First-principles data

| Formula | Symmetry | System | Method | Remark | net spin moment [μ_B/atom] |
|---|---|---|---|---|---|
| CoPt₂Ni₄ | R3m | - | DFT (PBEsol) | - | 0.7 |
| HoFe₃BC | P6₃/mmc | - | DFT (PBEsol) | - | 1.0 |
| CmAs | Fm3̄m | - | optB86b-vdW+SOC | - | 3.3 |
| VH₄O₂ICl | Cm | - | AM05 | not the ground state | 0.3 |
| KMnSb | P4/nmm | (100) surface, 11.4 Å film | DFT (r2SCAN) | not the ground state | 1.5 |
| Co₂PtPd | P4/mmm | (110)-oriented surface, 5.6 Å thick | hybrid DFT (HSE06) | doubtful: the cells may be in different spin or electronic states, so their differences needn't come from the stated change | 1.4 |
| Mn₄Co₃Ni | P4/mmm | - | DFT (PBEsol) | - | 2.1 |
| KFeAgF₆ | C2 | (100)-oriented surface, 11.8 Å thick | DFT (PBEsol) | - | 0.4 |